TiHf2NbO8 [#25], neutral Vac_O defect (site 5 of 8), 24-atom cell by r²SCAN+SOC → average DOS within approximately ±0.4 eV of the Fermi level 0.205 states/eV per atom
CdHg4SSe4 [I-4m2], (100) surface, 6.4 Å film by HISS → calculated Eg^dir 1.838 eV
V10MnCuSi4 [#121] by GGA-PBEsol → volume 12.3 Å^3/atom
Zr2CoGe [P21/m], (010) surface, 11.2 Å film by GGA-PBEsol → surface formation energy 1.98 J m⁻²
ScNi2B [#153], Pt_Ni defect, 1 in 18 by MACE-MPA-0+D3(BJ) (machine-learned potential) → substitution energy -0.77 eV
Ta3NbRu4 [#123], Pt_Ru defect (site 4 of 4), 12.5% Pt by r²SCAN → cell parameter a 3.023 Å, c-axis lattice parameter 27.90 Å, average of the 13 shortest interatomic distances from the doping site 2.959 Å, lattice volume change on a per-atom basis 0.668 %
B6P3AsSb2 [#8], Sn_Sb defect (site 2 of 2), 1 in 12 by HSE → calculated largest eigenvalue gap in the neighborhood of the Fermi level 0.855 eV, calculated HOMO-LUMO energy gap ΔEHL 0.000 eV
YPd5Al2 [#69], Ni_Al defect, 1 in 8 by r²SCAN (remark: doubtful: a label or description may not fit the structure that was computed) → cell parameter a 5.783 Å, unit cell dimension b 5.782 Å